Q: What does r2SCAN on HSE06 geometries give for Mn on Ga's site next to a vacancy of Ga in wurtzite GaN (space group P63mc) (charge -2, spin 3/2, about Cs symmetry, nucleus: Ga with 4 N at 1.94 to 1.95 Å, 3.2 Å from the atom with the most spin, mean of 2 alike, the lower in isotropic coupling's size of 2 such) (remark: may be spin-contaminated)?
A: The ⁶⁹Ga quadrupole coupling constant is -1.51 MHz and the net unpaired spin inside the atomic Voronoi polyhedron is 0.008 electrons.